Computed values

crystal; space group; theory; ρ [g cm⁻³]; mean NN distance [Å]; length of lattice vector a [Å]; c-axis lattice parameter [Å]; mean bond length between the Te site and its 4 nearest neighbours [Å]
ordered Cd0.125Zn0.875Te; P3m1, trigonal; HSE06; 5.543; 2.674; 4.369; 28.83; 2.686